Relaxed structures from a DFT study of the gas-phase ligand exchange Co(acac)2 + Si2H6 → CoH(acac) + CH3C(O)CHC(CH3)OSiH2SiH3; acac: acetylacetonate

They can include metastable forms and fragments. Learned potentials proposed many of the starting structures.

The products' complex (10 C, 1 Co, 20 H, 4 O and 2 Si atoms, quartet), relaxed in ωB97X-D3(BJ):
37
pbc="F F F"
Co 0.318 1.994 0.006
C -2.416 1.232 -1.362
H -3.368 1.033 -1.869
H -2.547 1.186 -0.269
H -2.07 2.253 -1.594
C -1.332 0.272 -1.758
O -0.207 0.382 -1.222
C -1.588 -0.731 -2.755
H -2.594 -0.785 -3.172
C -0.64 -1.559 -3.298
C -0.969 -2.478 -4.439
H -0.754 -3.516 -4.141
H -2.017 -2.392 -4.751
H -0.311 -2.24 -5.29
O 0.629 -1.635 -2.945
C -1.458 1.386 3.828
H -1.028 1.214 4.824
H -2.16 0.571 3.59
H -2.034 2.323 3.832
C -0.408 1.456 2.742
O -0.852 1.695 1.574
C 0.942 1.238 3.081
H 1.165 1.049 4.131
C 2.022 1.186 2.175
C 3.4 0.851 2.699
H 3.424 0.73 3.79
H 4.099 1.647 2.399
H 3.744 -0.08 2.221
O 1.951 1.374 0.921
Si 1.551 -1.49 -1.521
H 2.555 -2.561 -1.787
H 0.244 3.342 -0.853
H 2.287 -0.214 -1.489
Si 0.321 -2.071 0.372
H -1.092 -2.3 -0.039
H 0.36 -1.019 1.413
H 0.833 -3.343 0.954
